Computed values

| Compound | Space group | System | Theory | Remark | Solution energy relative to the elemental solute [eV] |
|---|---|---|---|---|---|
| Ni7PtSi8 | P-1 | dilute P impurity | r²SCAN | it replaces Si; with a chemical potential of -0.31 eV for the replaced atom | -0.12 |